Within PBEsol + defect scattering theory, TiSi2 (titanium disilicide) (Fddd, no. 70) (a shortest, b intermediate, c longest) (remark: not checked against measurements) is found to have an off-stoichiometry residual resistivity coefficient per at.% Ti excess, for Ti atoms occupying Si sites at low defect concentration of 27.8 uOhm cm.